{"compound": "Ba3VO5", "space_group": "I4/mcm, tetragonal", "method": "r²SCAN+U+rVV10", "heat of formation [eV per atom]": -3.0}